Simulation summary

YAlO₃ (yttrium orthoaluminate) [Pnma, no. 62], (001) slab, 10.3 Å film by HSE12 → electron affinity χ 1.82 eV
CdGa₂SiO₆ [P-3m1, no. 164], neutral Ga vacancy, 40-atom cell by DFT-PBEsol → M_tot per cell 3 Bohr magnetons, max. atomic spin moment m_s 0.760 Bohr magnetons
Hf₂ZrCoCu₂Al₃(110) surface [Amm2, no. 38], 7.5 Å film by DFT-HSE06 → E_vac − E_F 3.89 eV
Mg₂SiO₄ (magnesium orthosilicate) [Cmc2₁, no. 36], substitutional Co impurity at the Mg site (6-fold site), 5% Co by PBEsol+DMFT → largest persistent d-electron local moment in the paramagnet 2.857 Bohr magnetons, highest instantaneous on-site magnetic moment of the d electrons 2.883 Bohr magnetons
Sc2In3AlN6 [P2/m], P substituting for N (next to 2 Al, 3 In and 1 Sc), 1 in 12 by DFT-HSE06 → calculated largest spacing between adjacent energy levels near the Fermi level 1.025 eV, calculated E_LUMO − E_HOMO 1.025 eV
Sc₂Zr₃Co₂ [P-1, no. 2] by DFT-PBEsol → calculated E_gap 0.00 eV
SrCa₅Te₆ [C2/m, no. 12], substitutional Se impurity at the Te site (site 1 of 2), 1 in 18 by DFT-HSE06 → substitution energy -0.54 eV
Fe4Pd5 [I4/mmm] by DFT-r2SCAN → N(E) within ~0.4 eV of E_F 0.822 states/eV per atom, spin polarization around the Fermi energy -66.45 %, max. atomic spin moment m_s 3.289 Bohr magnetons
TiPtAu [P4/nmm], (001) surface, 8.5 Å film by DFT-r2SCAN → E_vac − E_F 5.05 eV
MoPt₂ [Immm, no. 71] by DFT-HSE06 → N(E) within ~0.2 eV of E_F 0.503 states/eV per atom, mean Fermi speed 6.354 10⁵ m/s
YbOBr [P4/nmm], sheet, 1 layer by vdW-DF2 → cleaving energy 0.23 J/m2
Fe10Si [C2/m] by DFT-PBEsol (remark: without LO-TO splitting) → top zone-centre optical mode 356 cm-1
Cs₂ZnCl₂F₃ [Cmmm, no. 65] by DFT-r2SCAN → N(E) within ~0.4 eV of E_F 0.335 states/eV per atom
La₂Zr₂BiSb [Fmm2, no. 42] by DFT-HSE06 → volume 28.6 Å3/atom
Ti₄C₃Ge MAX phase, substitutional In impurity at the Ge site, 25% In by MS1 → N(E) within ~0.4 eV of E_F 0.268 states/eV per atom
Pd₁₅AgSn₄ [P4/mmm, no. 123], neutral Sn vacancy (site 1 of 2), 40-atom cell by DFT-r2SCAN → avg. 1NN radial relaxation around the defect (+ outward, − inward) -0.038 Å, maximum host-atom displacement 0.098 Å